At the r2SCAN+U ΔSCF, scaled to measurement level, triclinic La12OCl34 (P-1) shows a predicted lowest Ce³⁺ 4f → 5d excitation energy of 3.62 eV.

According to DFT (r2SCAN), tetragonal NaYOs3Si3 (P4/nmm) has an ECS flatness of 2.3, a proportion of the equilibrium particle surface occupied by the dominant facet type of 48 %, an area-weighted mean surface energy from the Wulff construction of 1.30 J/m^2, a formation energy of a 5 nm nanoparticle of -0.184 eV/atom and an ECS sphericity of 0.82.

According to DFT (r2SCAN), trigonal Ni8Al7Sn2(0001) surface (P-3m1) (slab: large) has a r2SCAN-calculated chlorine adsorption energy ΔE_Cl of -0.41 eV.

According to DFT (r2SCAN), rhombohedral Hf29Sn18 (R32) (no spin) has an E_form of -0.4 eV/atom.